Calculated properties

- O vacancy near the interface of monoclinic-phase HfO2(001) on an amorphous SiO2 layer, 0.6 Å from interface 1 in a-SiO2, coordinated by 1 Hf and 1 Si: r2SCAN meta-GGA (remark: one site in one model; the same calculation in HSE06 missed its lab check) (+2/0) charge transition level above the VBM of monoclinic HfO2 3.35 eV